tetragonal In2Ir (101) (I4/mcm, No. 140), 4.3 Å film by DFT-PBEsol => work function 4.16 eV
hexagonal AuBa4Rh2Zn (11-20) (P-6m2, No. 187), 9.0 Å film by DFT (LDA) => work function 1.78 eV
rhombohedral Pd5Sn (10-10) (R32, No. 155), 8.3 Å film by DFT-PBEsol => work function 4.81 eV
Zr4GaSi, (101) film, about 8 Å thick (on the ordered crystal's own axes) by optPBE-vdW => work function 3.69 eV
MgZr, slab model of the (001) surface, about 10 Å thick ({100} on the underlying cubic axes), with Cd for the outermost Mg by DFT (r2SCAN) => work function 3.71 eV
tetragonal Hf3Mg5 (110) (P4/mmm, No. 123), 6.6 Å film by WC => work function 2.99 eV
rhombohedral Ag3Al2Cu2 (11-20) (R3m, No. 160), 5.6 Å film by r2SCAN+SOC => work function 4.03 eV
rhombohedral Ba4InZn2 (11-20) (R-3m, No. 166), 8.6 Å film by DFT-PBEsol => work function 2.54 eV
Pd2InAl, (110) film, about 9 Å thick, with Ga for the outermost Al by rMS-RPBEl => work function 4.45 eV
tetragonal CaIrSn (100) (P4/nmm, No. 129), 6.6 Å film by TASK => work function 2.97 eV
tetragonal Cu2NiPd3 (110) (P4/mmm, No. 123), 8.3 Å film by hybrid DFT (HSE06) (remark: doubtful) => work function 4.67 eV
hexagonal Ag3In2La (10-10) (P63/mmc, No. 194), 12.4 Å film by hybrid DFT (HSE06) => work function 4.20 eV
tetragonal Se4Zr5 (110) (I4/m, No. 87), 7.3 Å film by DFT-PBEsol => work function 3.58 eV
CrB-type BMn (100), 8.7 Å film by DFT-PBEsol => work function 4.60 eV
tetragonal Au2CaSi2 (100) (I4/mmm, No. 139), 10.8 Å film by HSE12+SOC => work function 4.38 eV
hexagonal PoTi (10-10) (P63/mmc, No. 194), 6.4 Å film by DFT-PBEsol => work function 3.95 eV
hexagonal PtSi2Y3Zn3 (10-10) (P-62m, No. 189), 17.6 Å film by DFT-PBEsol => work function 3.06 eV
hexagonal Ag3Mg (0001) (P63/mmc, No. 194), 4.7 Å film by hybrid DFT (HSE06) (remark: doubtful) => work function 4.01 eV
Sc5ZrRh4 (P4/mmm), (110) surface, 9.0 Å film by DFT-PBEsol => work function 3.91 eV
cubic BiGaZn (110) (F-43m, No. 216), 18.6 Å film by DFT-PBEsol => work function 4.22 eV
tetragonal AlRh2Ta (110) (P4/mmm, No. 123), 10.2 Å film by hybrid DFT (HSE06) => work function 4.64 eV
Nb5Ir4Pd (P4/mmm), (101) surface, 5.6 Å film by SOGGA => work function 4.24 eV
hexagonal Al3La3RhSn2 (10-10) (P-62m, No. 189), 12.9 Å film by rev-vdW-DF2 => work function 3.10 eV
tetragonal As2Rh2Y (100) (P4/nmm, No. 129), 6.2 Å film by MS1 => work function 4.14 eV
monoclinic IrNiY2 (100) (P21/m, No. 11), 10.4 Å film by HSE12+SOC => work function 2.76 eV
orthorhombic In2PSb (110) (Amm2, No. 38), 9.1 Å film by hybrid DFT (HSE06) => work function 4.52 eV
PtPdNi2 (R-3m), (11-20) surface, 4.0 Å film by DFT (r2SCAN) => work function 4.57 eV
tetragonal Ag2CuSnTe4 (100) (I-42m, No. 121), 9.2 Å film by DFT-PBEsol => work function 4.82 eV
tetragonal In2Se5 (100) (I4/m, No. 87), 3.6 Å film by MS0 => work function 6.19 eV
Cu2SnBr6, neutral Sn-on-Cu antisite in a sheet, 36-atom cell by DFT (LDA) (remark: doubtful) => work function 5.74 eV
rhombohedral Au4CaIn2Mg (11-20) (R-3m, No. 166), 7.1 Å film by hybrid DFT (HSE06) => work function 3.99 eV
Ba4Mg5Y, slab model of the (110) surface, about 12 Å thick (on the ordered crystal's own axes), with Ca for the outermost Ba by DFT (r2SCAN) => work function 3.00 eV